DFT results

[optB86b-vdW] Co₂TaSi₃ (space group P4̄m2, No. 115): formation energy = -0.45 eV/atom
[r²SCAN] HfMoNi₂Ge₄ (space group P4mm, No. 99): net magnetic moment = 0.11 μB/atom
[HSE06+D3(BJ)] copper(II) metasilicate (space group Pmma, No. 51), under biaxial strain of +0.5% in the (001) plane (remark: not the ground state): net magnetic moment = 0.20 μB/atom
[HSE06] KTlCu₄Nb₂S₈ (space group Pm, No. 6): mean distance from K to its 19 nearest neighbours = 3.975 Å, mean distance from Tl to its 19 nearest neighbours = 3.980 Å
[PBEsol] YZr₂B₆ (space group P6/mmm, No. 191): formation energy = -0.92 eV/atom
[r²SCAN] ordered In₀.₂₅Ga₀.₇₅As₀.₇₅Sb₀.₂₅ (space group Pm, No. 6): volume = 25.7 Å³/atom
[r2SCAN+D4] magnesium methanide (space group Fm3̄m, No. 225), under biaxial strain of +1.5% in the (001) plane: energy relative to the unstrained cell = 5.392 meV/atom, mean in-plane stress, positive in tension = 4.227 GPa
[HSE06] CuAgGeS₂Te (space group Cm, No. 8): calculated smallest direct gap = 1.190 eV
[MACE-MPA-0 (machine-learned potential)] HfTaNbRu₃ (space group P4mm, No. 99): lowest optical phonon at the zone centre (negative if imaginary) = 50.20 cm⁻¹
[r²SCAN] KAu₂SbSe₄ (space group I4̄2m, No. 121) (remark: doubtful: it relaxed to a cell whose proportions differ from the given one's by over 8%): density of states within about 0.2 eV of the Fermi level = 0.156 states/eV per atom
[r²SCAN] Sr₅Mg (space group P6̄m2, No. 187): density = 2.479 g/cm³, mean distance to the nearest neighbour = 3.956 Å, lattice constant a = 4.280 Å, lattice constant c = 19.52 Å, mean distance from the Sr site to its 12 nearest neighbours = 4.233 Å
[LDA (VWN)] TaPtSi (space group P6₃mc, No. 186): density of states within about 0.2 eV of the Fermi level = 0.645 states/eV per atom
[PBEsol+DMFT] MnCo₂Pd (space group P4mm, No. 99), at 9 gigapascals: largest lasting moment of a d shell in the paramagnet = 3.629 μB, largest instantaneous moment of a d shell = 3.773 μB
[PBEsol] Cu₂Pb₃GeAs₆ (space group P1, No. 1): volume = 25.6 Å³/atom
[PBEsol] Al₆N₅P (space group P31m, No. 157) (remark: without LO-TO splitting): highest zone-center phonon frequency = 719 cm-1
[r²SCAN] ScInN2 (space group C2/m): lattice constant a = 10.76 Å, lattice constant b = 3.252 Å, lattice constant c = 5.604 Å, density = 6.446 g/cm³, mean distance to the nearest neighbour = 2.270 Å, β of the conventional cell = 99.36 °